DFT results

Q: What does DFT (r2SCAN) give for amorphous Si₀.₅₂C₀.₃₈O₀.₁ (2.305 g/cc) (remark: a learned potential made the glass)?
A: The static relative permittivity is 10.7.

Q: What does DFT (r2SCAN) give for amorphous Ga20Ge16Se64 (remark: a learned potential made the glass)?
A: The static relative permittivity is 9.36.

Task: estimate the DFT (r2SCAN) result for amorphous In₀.₄₂Si₀.₃Mg₀.₁₄Zn₀.₁₄O₁.₅₁ (remark: a learned potential made the glass).
Answer: static relative permittivity 10.7

Task: estimate the DFT (r2SCAN) result for amorphous Zr₀.₄₇La₀.₃Y₀.₁₅Ba₀.₀₈O₁.₇ (remark: a learned potential made the glass).
Answer: static relative permittivity 22.4

Task: estimate the DFT (r2SCAN) result for amorphous Ti₀.₅₇Nb₀.₄₃O₂.₂₁ (remark: a learned potential made the glass).
Answer: static relative permittivity 27.5

Task: estimate the DFT (r2SCAN) result for amorphous aluminum silicon yttrium oxynitride (Si/(Al+Si+Y) = 0.12, Y/(Al+Si+Y) = 0.08, N/(N+O) = 0.39) (remark: a learned potential made the glass).
Answer: static relative permittivity 9.87

Q: What does DFT (r2SCAN) give for amorphous Hf₀.₅₂La₀.₃₇Al₀.₁₁O₁.₇₆ (remark: a learned potential made the glass)?
A: The static relative permittivity is 21.1.

Task: estimate the DFT (r2SCAN) result for amorphous As₀.₃₄Se₀.₆₆ (remark: a learned potential made the glass).
Answer: static relative permittivity 9.85

Q: What does DFT (r2SCAN) give for amorphous Zn₀.₄₆In₀.₃₁Zr₀.₂₃O₁.₃₈ (remark: a learned potential made the glass)?
A: The static relative permittivity is 16.7.

Task: estimate the DFT (r2SCAN) result for amorphous Ge₀.₂₃Te₀.₄₈Se₀.₂₉ (remark: a learned potential made the glass).
Answer: static relative permittivity 18.3